With r2SCAN, we obtain for Ti2Ru3Al (#123) a density of states at the Fermi level of 0.42 per eV per atom.

Calculations on MgZn2Ga7 (#65) with r2SCAN yield a density of states at the Fermi level of 0.32 per eV per atom.